Simulation summary

AlCl₃ (C2/m, #12), 2D sheet, 1-layer slab
functional: hybrid DFT (HSE06)
remark: doubtful: the step to a band edge, which was taken from another method's bands, may not hold here
calculated bandgap: 6.99 eV

AlB3P2Sb2 (Cmm2), neutral Al vacancy, 32-atom cell
functional: DFT (r2SCAN)
density of electronic states g(E) within roughly 0.4 eV on either side of the Fermi level: 0.151 states/eV per atom